Computed values

* cesium thallium copper iodide (CsTlCu2I4) (space group I222): r2SCAN meta-GGA volume per atom 42.1 Å3/atom
* Ba1 Li2 O4 Si1 (space group I-42m): HSE06 hybrid DFT absorption edge at α = 10 μm⁻¹ 7.584 eV, reflectance at 589 nm 6.808 %, index of refraction at 589 nm 1.706, optical constant k at λ = 589 nm 0.000, index of refraction at 193 nm 1.949, optical constant k at λ = 193 nm 0.001
* potassium lithium indium arsenide (KLiInAs) (space group R3m): MACE-MPA-0 (machine-learned potential) volume per atom 28.9 Å3/atom
* As2 Ge2 Te5 (space group P-3m1): r2SCAN+rVV10 volume per atom 27.5 Å3/atom
* beryllium copper scandium telluride (Be2CuScTe4) (space group I-42m), cell parameters taken from Be2CuGaTe4: DFT (PBEsol) conduction-band effective mass 0.42 mₑ
* C1 O14 (space group R-3m): rVV10 50th-percentile optical transition energy 8.272 eV
* MgCu7S5Se3 (space group P3m1): SevenNet-0 (machine-learned potential) bulk modulus K 73 GPa
* intermetallic Ni2Al3 (space group I4/mmm), -1.2% [100] uniaxial strain: AM05 calculated bandgap 0.00 eV
* magnesium manganese oxide (Mg3MnO4) (space group Cmmm): HSE06 hybrid DFT (remark: not the ground state) conduction-band effective mass 0.34 mₑ
* sodium manganese bismuth oxide (Na3Mn2BiO6) (space group C2/m), P = 5 GPa: r2SCAN meta-GGA volume per atom 11.6 Å3/atom
* intermetallic CaAu2Sn7 (space group I4/mmm): HSE06 hybrid DFT calculated bandgap 0.00 eV
* tungsten arsenide (WAs) (space group Pnma), +2% (001) biaxial strain: r2SCAN meta-GGA length of lattice vector a 6.231 angstrom, lattice parameter b 3.463 angstrom, c 6.192 angstrom, ρ 12.86 g/cm³, mean nearest-neighbor separation 2.558 angstrom, shortest bond length from W to its first coordination sphere 2.558 angstrom
* AgH4WNSe4 (space group I-4): HSE06+D3 absorption edge at α = 10 μm⁻¹ 2.304 eV, reflectance at 589 nm 26.93 %, index of refraction at 589 nm 3.157, optical constant k at λ = 589 nm 0.018, index of refraction at 193 nm 1.951, optical constant k at λ = 193 nm 1.290
* intermetallic La4Ir3Zn (space group Pmm2): vdW-DF-cx DOS near E_F (about ±0.2 eV) 0.660 states/eV per atom
* ruthenium lithium gallium germanide (Ru4LiGaGe2) (space group P4/mmm): LDA (VWN) DOS near E_F (about ±0.2 eV) 0.865 states/eV per atom
* Ge1 Sc2 Te4 (space group I-4m2): PET-OMAD-S (machine-learned potential) volume per atom 28.0 Å3/atom